Calculated properties

DFT-r2SCAN predicts that As_N (site 2 of 4) in orthorhombic Hf3Nb5N8 [Pmm2] (1 in 16) has a density of electronic states g(E) within roughly 0.4 eV on either side of the Fermi level of 0.302 states/eV per atom.
DFT-PBEsol predicts that neutral v_C in rock-salt vanadium monocarbide (32-atom cell) has a density of electronic states g(E) within roughly 0.4 eV on either side of the Fermi level of 0.521 states/eV per atom.
DFT-PBE predicts that Ta_Zr in trigonal ZrTe2 (zirconium(IV) telluride) [P-3m1] (under +1.5% of biaxial strain in the (0001) plane, 25% Ta) has a density of electronic states g(E) within roughly 0.4 eV on either side of the Fermi level of 0.429 states/eV per atom.
DFT-PBE predicts that DyLaRu6BC3 [P-6m2] has a density of electronic states g(E) within roughly 0.4 eV on either side of the Fermi level of 0.799 states/eV per atom, a spin polarization near the Fermi level of -38.09 % and a maximum site-projected spin moment of 4.635 μ_B.